| crystal | space group | system | theory | 3rd-order/2nd-order force ratio in percent for thermal displacements with classical statistics | percent 4-phonon contribution to τ⁻¹ of heat-carrying phonons | tunnelling contribution as a percentage of thermal conductivity |
|---|---|---|---|---|---|---|
| Bi2Sr2O5 | P21/c | at 300 K | DFT (r2SCAN) | 19 | 14 | 27 |
| YOF | Pnma | at 600 K | DFT (r2SCAN) | 20 | 10 | 17 |
| CuWO3F2 | P21/m | at 600 K | DFT (r2SCAN) | 21 | 25 | 30 |
| Bi2GdO4I | P4/mmm | at 600 K | DFT (r2SCAN) | 22 | 20 | 11 |
| Al2CuAgO4 | P-6m2 | at 300 K | DFT (r2SCAN) | 14 | 8 | 1 |
| ZnS | P3m1 | at 600 K | DFT (r2SCAN) | 28 | 31 | 5 |
| MgVC2O6 | R-3 | at 600 K | r2SCAN+U | 17 | 17 | 6 |
| BaSrGeO4 | P212121 | at 300 K | DFT (r2SCAN) | 17 | 18 | 37 |
| KTb2CuS4 | Cmcm | at 600 K | DFT (r2SCAN) | 29 | 21 | 13 |
| SrMgSnP2O8 | P-1 | at 300 K | DFT (r2SCAN) | 14 | 19 | 29 |
| AgLaCa2F8 | I4/mmm | at 300 K | DFT (r2SCAN) | 22 | 10 | 17 |
| As2P | C2/m | at 600 K | r2SCAN+rVV10 | 20 | 17 | 1 |
| TmPtSb | F-43m | at 600 K | DFT (r2SCAN) | 22 | 14 | 2 |
| alpha-As2Te3 | C2/m | at 300 K | r2SCAN+rVV10 | 20 | 10 | 11 |
| Ga2SiO4F2 | Pnma | at 300 K | DFT (r2SCAN) | 13 | 4 | 4 |
| Ca4SrP8 | C2/m | at 300 K | DFT (r2SCAN) | 18 | 7 | 4 |